Computed values

A-lanthanum sesquioxide, Bi-for-La substitution (Bi_La), net magnetization 1 μB (q = -1), 0 μB (q = -2) by HISS (remark: one charge is never the lowest (negative U); the same atoms are lower as another defect; such values missed their lab check) → vertical emission energy for radiative electron capture at charge state -1 0.35 eV, vertical photoionisation energy for electron release from charge state -2 2.84 eV
alpha-aluminum(III) oxide (#167), Nb-for-Al substitution (Nb_Al), net magnetization 2 μB (q = 0), 3 μB (q = -1) by HSE06 (remark: such energies were too low in their lab check) → vertical emission energy for radiative electron capture at charge state 0 0.85 eV, vertical photoionisation energy for electron release from charge state -1 3.05 eV, vertical optical emission energy, defect to valence band, charge -1 before capture 5.06 eV, vertical valence-band-to-defect transition energy, initial charge 0 7.26 eV